Calculated properties

HoMn2Si2(1 0 0) slab [I4/mmm, #139], 3.8 Å thick film by PBEsol+DMFT => largest long-lived d-shell local moment in the paramagnetic state 2.850 μ_B, largest instantaneous d-electron local moment 3.161 μ_B
BaFeRhAs2 [I-4m2], (100) surface, 4.0 Å film by PBEsol+DMFT => largest long-lived d-shell local moment in the paramagnetic state 2.206 μ_B, largest instantaneous d-electron local moment 2.500 μ_B
MoFeRh14 [P4/mmm, #123], nickel-on-rhodium substitution (site 2 of 5), 1 in every 28 substituted by PBEsol+DMFT => largest long-lived d-shell local moment in the paramagnetic state 2.543 μ_B, largest instantaneous d-electron local moment 2.827 μ_B
VIn7Se8 [P-6m2, #187], near pair by PBEsol+DMFT => largest long-lived d-shell local moment in the paramagnetic state 0.747 μ_B, largest instantaneous d-electron local moment 1.854 μ_B
Co3Pd2 [P3m1, #156] by PBEsol+DMFT => largest long-lived d-shell local moment in the paramagnetic state 1.565 μ_B, largest instantaneous d-electron local moment 1.876 μ_B
gamma TiAl by PBEsol+DMFT => largest long-lived d-shell local moment in the paramagnetic state 0.298 μ_B, largest instantaneous d-electron local moment 1.659 μ_B
Fe3Ir [Fm-3m], neutral Ir vacancy, 32-atom cell by PBEsol+DMFT => largest long-lived d-shell local moment in the paramagnetic state 2.518 μ_B, largest instantaneous d-electron local moment 2.776 μ_B
Ti2SiN [P63/mmc, #194] by PBEsol+DMFT => largest long-lived d-shell local moment in the paramagnetic state 0.042 μ_B, largest instantaneous d-electron local moment 1.560 μ_B